Simulation summary

[PBEsol] Mn-Fe-Pt-Ni compound MnFe2Pt3Ni6 (Pmm2), biaxially strained by +2.4% in the (100) plane: longest center-to-vertex distance in the Fe coordination polyhedron = 2.637 angstrom, lattice strain perpendicular to the (100) planes = -2.811 %